Simulation summary

Calculations on Mg5Sb2Si in R-3m with r²SCAN+rVV10 yield a density of 3.39 g/cm³, an energy above competing phases of 4 meV/atom and a cohesive energy of 2.81 eV/atom.
With r2SCAN meta-GGA, we obtain for B2LaNiRh2 in Cmmm a density of 9.10 g/cm³, a cohesive energy of 5.92 eV/atom and a states at Fermi level of 0.318 per eV per atom.
With r2SCAN meta-GGA, we obtain for Al2Li3Nb3O12 in R3 a density of 4.54 g/cm³, an energy above competing phases of 47 meV/atom and a cohesive energy of 6.15 eV/atom.
Calculations on AlPt2Sn2 in P-4m2 with DFT (PBEsol) yield a density of 9.55 g/cm³ and a states at Fermi level of 0.50 per eV per atom.
With rev-vdW-DF2, we obtain for mixed-valence perovskite AuCl3Cs a density of 4.88 g/cm³ and an energy above competing phases of -22 meV/atom.
Calculations on InNiPtSb in P3m1 with r2SCAN meta-GGA yield a density of 10.88 g/cm³, an energy above competing phases of 23 meV/atom, a cohesive energy of 4.24 eV/atom and a states at Fermi level of 0.40 per eV per atom.
Calculations on BeCoNb4 in I422 with r2SCAN meta-GGA yield a density of 8.06 g/cm³, a cohesive energy of 5.80 eV/atom and a states at Fermi level of 0.853 per eV per atom.
Calculations on GeMgO4Pd in Imma with r2SCAN meta-GGA yield a density of 5.61 g/cm³, an energy above competing phases of 183 meV/atom and a cohesive energy of 4.67 eV/atom.
Calculations on Cl4I2Rb2Te in P-1 with r²SCAN+rVV10 yield a density of 3.72 g/cm³ and a cohesive energy of 2.67 eV/atom.
With DFT (PBE), we obtain for AsORh in Pmn21 a density of 7.64 g/cm³, an energy above competing phases of 57 meV/atom and a cohesive energy of 4.71 eV/atom.
With r²SCAN+rVV10, we obtain for CIr2Y2 in Pmmm a density of 10.67 g/cm³, a cohesive energy of 6.92 eV/atom and a states at Fermi level of 0.442 per eV per atom.
Calculations on Al2BiSe4 in P4/nnc with r²SCAN+rVV10 yield a density of 5.09 g/cm³, an energy above competing phases of -38 meV/atom and a cohesive energy of 3.83 eV/atom.
Calculations on Cu5GaZn2 in I4/mmm with r2SCAN meta-GGA yield a density of 8.74 g/cm³, a cohesive energy of 3.24 eV/atom and a states at Fermi level of 0.246 per eV per atom.
With r2SCAN meta-GGA, we obtain for CaFNiP in P4/nmm a density of 4.18 g/cm³, an energy above competing phases of 38 meV/atom, a cohesive energy of 4.88 eV/atom and a states at Fermi level of 0.37 per eV per atom.
With r2SCAN meta-GGA, we obtain for In4Li2Mg in P4/mmm a density of 5.38 g/cm³, a cohesive energy of 2.27 eV/atom and a states at Fermi level of 0.321 per eV per atom.
Calculations on FePSr in P4/nmm with r²SCAN+rVV10 yield a density of 4.27 g/cm³, a cohesive energy of 4.21 eV/atom and a states at Fermi level of 0.462 per eV per atom.
Calculations on Al4AuTl in P4/mmm with DFT (PBE) yield a density of 6.70 g/cm³, an energy above competing phases of 236 meV/atom, a cohesive energy of 3.11 eV/atom and a states at Fermi level of 0.27 per eV per atom.
Calculations on MoO3·H2O in P21/c with r²SCAN+rVV10 yield a density of 3.89 g/cm³, an energy above competing phases of 0 meV/atom and a cohesive energy of 4.81 eV/atom. Experiment gives H2MoO4 (phase not stated) a density of 3.112 g/cm³.
With r2SCAN meta-GGA, we obtain for Tl4SrS3 in I4/mcm a density of 7.62 g/cm³ and a cohesive energy of 3.22 eV/atom.
Calculations on LiN2Pa in I41/amd with optB86b-vdW yield a density of 7.94 g/cm³ and an energy above competing phases of -169 meV/atom.
With r²SCAN+rVV10, we obtain for calcium hydride bromide in R-3m a density of 2.99 g/cm³ and a cohesive energy of 3.46 eV/atom. When CaHBr (PbClF type, P4/nmm) is measured, the density is 3.38 g/cm³ (298 K).
With r2SCAN meta-GGA, we obtain for F3TlZn in Pm-3m a density of 7.75 g/cm³, an energy above competing phases of -8 meV/atom and a cohesive energy of 3.59 eV/atom.
With r2SCAN meta-GGA, we obtain for O12Tl6W in R-3 a density of 10.27 g/cm³, an energy above competing phases of -3 meV/atom and a cohesive energy of 3.98 eV/atom.
Calculations on NaPtS2Tl in Cmc21 with DFT (PBE) yield a density of 6.94 g/cm³, an energy above competing phases of 29 meV/atom and a cohesive energy of 3.56 eV/atom.